Sr2CaScSe4 (P2/m); r2SCAN+rVV10; Fermi-level DOS projected onto Sr 4d orbitals (per eV per Sr atom): 0.29; Fermi-level DOS projected onto Ca 3d orbitals (per eV per Ca atom): 0.18; Fermi-level DOS projected onto Sc 3d orbitals (per eV per Sc atom): 1.49; Fermi-level DOS projected onto Se 4p orbitals (per eV per Se atom): 0.035
Hf2AsTe2 (R-3m); r2SCAN+rVV10; Fermi-level DOS projected onto Hf 5d orbitals (per eV per Hf atom): 0.49; Fermi-level DOS projected onto As 4s orbitals (per eV per As atom): 0.007; Fermi-level DOS projected onto As 4p orbitals (per eV per As atom): 0.073; Fermi-level DOS projected onto Te 5s orbitals (per eV per Te atom): 0.005; Fermi-level DOS projected onto Te 5p orbitals (per eV per Te atom): 0.15
Sr4ZnGa (P4/mmm); r2SCAN+rVV10; Fermi-level DOS projected onto Sr 4d orbitals (per eV per Sr atom): 0.55; Fermi-level DOS projected onto Zn 3d orbitals (per eV per Zn atom): 0.005; Fermi-level DOS projected onto Ga 4s orbitals (per eV per Ga atom): 0.039; Fermi-level DOS projected onto Ga 4p orbitals (per eV per Ga atom): 0.64
CoNi (I41/amd); r²SCAN; Fermi-level DOS projected onto Co 3d orbitals (per eV per Co atom): 0.66; Fermi-level DOS projected onto Ni 3d orbitals (per eV per Ni atom): 0.68
Fe6NiGaN2 (Fm-3m); r²SCAN; Fermi-level DOS projected onto Fe 3d orbitals (per eV per Fe atom): 1.21; Fermi-level DOS projected onto Ni 3d orbitals (per eV per Ni atom): 0.95; Fermi-level DOS projected onto Ga 4s orbitals (per eV per Ga atom): 0.075; Fermi-level DOS projected onto Ga 4p orbitals (per eV per Ga atom): 0.12; Fermi-level DOS projected onto N 2p orbitals (per eV per N atom): 0.11
Rh4Ir2Pt3 (C2/m); r²SCAN; Fermi-level DOS projected onto Rh 4d orbitals (per eV per Rh atom): 1.45; Fermi-level DOS projected onto Ir 5d orbitals (per eV per Ir atom): 1.43; Fermi-level DOS projected onto Pt 5d orbitals (per eV per Pt atom): 0.92
V5W5Cr2 (C2/m); r²SCAN; Fermi-level DOS projected onto V 3d orbitals (per eV per V atom): 0.75; Fermi-level DOS projected onto W 5d orbitals (per eV per W atom): 0.30; Fermi-level DOS projected onto Cr 3d orbitals (per eV per Cr atom): 0.53
Mg13Co (C2/m); r²SCAN; Fermi-level DOS projected onto Co 3d orbitals (per eV per Co atom): 1.00
SrSb3Te6 (P21/m); r2SCAN+rVV10; Fermi-level DOS projected onto Sr 4d orbitals (per eV per Sr atom): 0.12; Fermi-level DOS projected onto Sb 5s orbitals (per eV per Sb atom): 0.15; Fermi-level DOS projected onto Sb 5p orbitals (per eV per Sb atom): 0.063; Fermi-level DOS projected onto Te 5s orbitals (per eV per Te atom): 0.005; Fermi-level DOS projected onto Te 5p orbitals (per eV per Te atom): 0.46
C16H12FeN6S4 (P21/c); r2SCAN+rVV10; Fermi-level DOS projected onto Fe 3d orbitals (per eV per Fe atom): 2.29; Fermi-level DOS projected onto C 2p orbitals (per eV per C atom): 0.14; Fermi-level DOS projected onto N 2p orbitals (per eV per N atom): 0.084; Fermi-level DOS projected onto H 1s orbitals (per eV per H atom): 0.00; Fermi-level DOS projected onto S 3p orbitals (per eV per S atom): 0.035
Ba2PtSi (R3m); r2SCAN+rVV10; Fermi-level DOS projected onto Ba 5d orbitals (per eV per Ba atom): 0.67; Fermi-level DOS projected onto Pt 5d orbitals (per eV per Pt atom): 0.39; Fermi-level DOS projected onto Si 3p orbitals (per eV per Si atom): 0.77
SrMgIn (Pnma); r²SCAN; Fermi-level DOS projected onto Sr 4d orbitals (per eV per Sr atom): 0.68; Fermi-level DOS projected onto In 5s orbitals (per eV per In atom): 0.026; Fermi-level DOS projected onto In 5p orbitals (per eV per In atom): 1.22